Calculated properties

Sb₂O₃ in R-3c
functional: PBE0
computed minimum direct energy gap: 4.075 eV
median ħω of optical transitions: 7.755 eV
observed: Sb2O3 (orthorhombic, Pccn): optical gap 3.3 eV

Al₄TeSe₅ in C2
functional: GW (G₀W₀@HSE06)
computed minimum direct energy gap: 2.197 eV
median ħω of optical transitions: 5.817 eV

C4H5IN2O in P-1
functional: r²SCAN+D3(BJ)-ATM
computed minimum direct energy gap: 3.932 eV

TeSe3O8 in Pm
functional: DD-r²SCANH
computed minimum direct energy gap: 5.648 eV
median ħω of optical transitions: 9.089 eV

orpiment (As₂S₃), under biaxial strain of -2% in the (010) plane
functional: HSE06+D3(BJ)
computed minimum direct energy gap: 2.911 eV
observed: unstrained As2S3 (phase not stated): smallest direct gap 2.8 eV (single crystal, absorption)

KAuSe₂ in P4/mbm
functional: GW (G₀W₀@r²SCAN)
computed minimum direct energy gap: 2.276 eV

6H-ZnS in P6₃mc
functional: PBEsol0
computed minimum direct energy gap: 3.857 eV
observed: band gap 3.84 eV (6H)

ScHSSe in Cmc2₁, +3% (010) biaxial strain, out-of-plane dimension fixed
functional: HSEsol
computed minimum direct energy gap: 2.453 eV
median ħω of optical transitions: 5.959 eV

SO2 in Cc
functional: HSE06+D3
computed minimum direct energy gap: 4.686 eV
harmonic average of the effective mass of holes over crystal directions: 4.422 mₑ

Rb2AsGeH in P21/m
functional: HSE12
computed minimum direct energy gap: 1.102 eV

In3Ga4P4As3 in R3m, -4.5% biaxial strain in the (0001) plane, other dimensions held
functional: HSE06
computed minimum direct energy gap: 1.188 eV
strain energy: 48.14 meV per atom
direction-averaged in-plane stress σip (positive for tension): -8.609 GPa

C₈H₇BrO₂ in P-1, 6 GPa
functional: DSH
computed minimum direct energy gap: 4.051 eV

P₂SSe₂ in C2/m, 0.5 GPa
functional: HSE06+D3(BJ)
computed minimum direct energy gap: 0.969 eV

In₃Al₂B₃P₈ in P222, +2% (010) biaxial strain, out-of-plane dimension fixed
functional: MS-B86bl
computed minimum direct energy gap: 0.963 eV

BiInCl₆ in R-3
functional: RS-DDH
computed minimum direct energy gap: 4.423 eV

In₆TaVO₈ in Pmm2, under biaxial strain of +0.8% in the (001) plane
functional: HSE06
computed minimum direct energy gap: 2.315 eV
strain energy: 0.380 meV per atom
direction-averaged in-plane stress σip (positive for tension): 0.453 GPa